Calculated properties

Within DFT-LDA, ScTi4TaGa8 in C2/m is found to have a density of states within about 0.4 eV of the Fermi level of 0.685 states/eV per atom. the molybdenum oxide MoO2 in Fd-3m, No. 227 was studied in SCAN, where its density of states within about 0.4 eV of the Fermi level equals 0.621 states/eV per atom.